We ran r²SCAN+rVV10 shifted to the HSE06 gap on CdSb in Pbca and found that its calculated offset of the absorption onset above the band gap is 0.35 eV, its direct absorption onset at α = 10 μm⁻¹ is 1.37 eV, its α_direct at λ = 589 nm is 46 per μm and its theoretical maximum power conversion efficiency of a 0.5 μm thick solar cell from direct absorption is 12.8 %.
We ran r²SCAN shifted to the HSE06 gap with spin–orbit coupling on RbBi2Cl7 in Cmmm, #65 and found that its calculated offset of the absorption onset above the band gap is 0.09 eV, its direct absorption onset at α = 10 μm⁻¹ is 2.36 eV, its α_direct at λ = 589 nm is 0.00 per μm and its theoretical maximum power conversion efficiency of a 0.5 μm thick solar cell from direct absorption is 18.3 %.
We ran r²SCAN shifted to the HSE06 gap on Li3TbHo2Se6 in C2/m, #12 (remark: 4f levels left out) and found that its calculated offset of the absorption onset above the band gap is 1.16 eV, its direct absorption onset at α = 10 μm⁻¹ is 3.57 eV, its α_direct at λ = 589 nm is 0.00 per μm and its theoretical maximum power conversion efficiency of a 0.5 μm thick solar cell from direct absorption is 0.8 %.
When Ca2CuUS5 in Cmc2_1, #36 is calculated with r²SCAN shifted to the HSE06 gap, the calculated offset of the absorption onset above the band gap is 0.23 eV, the direct absorption onset at α = 10 μm⁻¹ is 2.59 eV, the α_direct at λ = 589 nm is 3.5 per μm and the theoretical maximum power conversion efficiency of a 0.5 μm thick solar cell from direct absorption is 22.3 %.
When Fr2CrSe2 in Ibam, #72 is calculated with r²SCAN+rVV10 shifted to the HSE06 gap, the calculated offset of the absorption onset above the band gap is 0.02 eV, the direct absorption onset at α = 10 μm⁻¹ is 3.73 eV, the α_direct at λ = 589 nm is 0.00 per μm and the theoretical maximum power conversion efficiency of a 0.5 μm thick solar cell from direct absorption is 15.8 %.
When SrRu(BO3)2 in R-3, #148 is calculated with r²SCAN shifted to the HSE06 gap, the calculated offset of the absorption onset above the band gap is 0.08 eV, the direct absorption onset at α = 10 μm⁻¹ is 3.48 eV, the α_direct at λ = 589 nm is 0.00 per μm and the theoretical maximum power conversion efficiency of a 0.5 μm thick solar cell from direct absorption is 12.8 %.
We ran r²SCAN+rVV10 shifted to the HSE06 gap on C4H12N10O8 in P-1, #2 and found that its calculated offset of the absorption onset above the band gap is 0.16 eV, its direct absorption onset at α = 10 μm⁻¹ is 2.72 eV, its α_direct at λ = 589 nm is 0.00 per μm and its theoretical maximum power conversion efficiency of a 0.5 μm thick solar cell from direct absorption is 7.0 %.
We ran r²SCAN shifted to the HSE06 gap on silver chromium disulfide in R3m, #160 and found that its calculated offset of the absorption onset above the band gap is 0.53 eV, its direct absorption onset at α = 10 μm⁻¹ is 2.63 eV, its α_direct at λ = 589 nm is 0.00 per μm and its theoretical maximum power conversion efficiency of a 0.5 μm thick solar cell from direct absorption is 8.5 %.
When YbCN2 in Pnma, #62 is calculated with r²SCAN shifted to the HSE06 gap with spin–orbit coupling, the calculated offset of the absorption onset above the band gap is 0.09 eV, the direct absorption onset at α = 10 μm⁻¹ is 2.24 eV, the α_direct at λ = 589 nm is 0.00 per μm and the theoretical maximum power conversion efficiency of a 0.5 μm thick solar cell from direct absorption is 18.8 %.
We ran r²SCAN+U+rVV10 shifted to the HSE06 gap on Rb2CrCl4F2 in Fmmm, #69 and found that its calculated offset of the absorption onset above the band gap is 0.86 eV, its direct absorption onset at α = 10 μm⁻¹ is 4.11 eV, its α_direct at λ = 589 nm is 0.017 per μm and its theoretical maximum power conversion efficiency of a 0.5 μm thick solar cell from direct absorption is 6.6 %.
When AgCrF5 in C2/m, #12 is calculated with r²SCAN+U shifted to the HSE06 gap, the calculated offset of the absorption onset above the band gap is 0.21 eV, the direct absorption onset at α = 10 μm⁻¹ is 2.43 eV, the α_direct at λ = 589 nm is 0.00 per μm and the theoretical maximum power conversion efficiency of a 0.5 μm thick solar cell from direct absorption is 16.3 %.
We ran r²SCAN shifted to the HSE06 gap on HgZnS2 in P3m1, #156 and found that its calculated offset of the absorption onset above the band gap is 0.03 eV, its direct absorption onset at α = 10 μm⁻¹ is 2.94 eV, its α_direct at λ = 589 nm is 5.5 per μm and its theoretical maximum power conversion efficiency of a 0.5 μm thick solar cell from direct absorption is 30.8 %.
We ran r²SCAN+rVV10 shifted to the HSE06 gap on YSbS3 in P2_1/m, #11 and found that its calculated offset of the absorption onset above the band gap is 0.54 eV, its direct absorption onset at α = 10 μm⁻¹ is 2.84 eV, its α_direct at λ = 589 nm is 1.7 per μm and its theoretical maximum power conversion efficiency of a 0.5 μm thick solar cell from direct absorption is 19.1 %.
We ran r²SCAN shifted to the HSE06 gap on RbK3Mg2Ge2 in Pm, #6 and found that its calculated offset of the absorption onset above the band gap is 0.53 eV, its direct absorption onset at α = 10 μm⁻¹ is 1.46 eV, its α_direct at λ = 589 nm is 63 per μm and its theoretical maximum power conversion efficiency of a 0.5 μm thick solar cell from direct absorption is 1.2 %.
When CdPb2O2At2 in C2/m, #12 is calculated with r²SCAN+rVV10 shifted to the HSE06 gap, the calculated offset of the absorption onset above the band gap is 0.33 eV, the direct absorption onset at α = 10 μm⁻¹ is 3.36 eV, the α_direct at λ = 589 nm is 0.00 per μm and the theoretical maximum power conversion efficiency of a 0.5 μm thick solar cell from direct absorption is 5.6 %.
When CsScTe2 in R-3m, #166 is calculated with r²SCAN shifted to the HSE06 gap with spin–orbit coupling, the calculated offset of the absorption onset above the band gap is 0.62 eV, the direct absorption onset at α = 10 μm⁻¹ is 2.23 eV, the α_direct at λ = 589 nm is 6.4 per μm and the theoretical maximum power conversion efficiency of a 0.5 μm thick solar cell from direct absorption is 15.0 %.